{"formula": "Si impurity at the Σ5 (310)[001] symmetric tilt grain boundary in face-centered cubic Ir", "case": "on an Ir site at a distance of 0.6 Å from the grain boundary plane, 1 solute atom per 0.94 nm² of boundary", "xc": "r²SCAN", "remark": "this method missed its lab check", "energy of the segregated solute minus that of the solute on a substitutional site in bulk Ir [eV]": -0.60}